compound & space group & case & method & calculated E$_{g}$ (direct) [eV] \\
\hline
hexagonal ordered BiIn$_{0.5}$Ga$_{0.5}$O$_{3}$ & P-6m2 & - & GW (G0W0@PBE) & 2.633 \\
KAgTe & P4/nmm & +0.5% uniaxial strain along [100] & HSE03 & 1.434 \\
trigonal ordered CuIn$_{0.5}$Al$_{0.5}$O$_{2}$ & P-3m1 & - & DFT-PBEsol & 1.292 \\
rhombohedral ordered ZnTe$_{0.25}$Se$_{0.75}$ & R3m & - & HSEsol & 1.431 \\